When TiHfCN (R3m) is calculated with PBEsol+DMFT, the largest screened d-shell local moment in the paramagnetic phase is 0.087 Bohr magnetons, the largest instantaneous d-shell magnetic moment is 1.478 Bohr magnetons and the quasiparticle mass enhancement 1/Z is 1.097.

When BaNiO2 (P3121) (spins 120° order) is calculated with LDA+U, the magnetic moment is 0.00 μ_B/atom.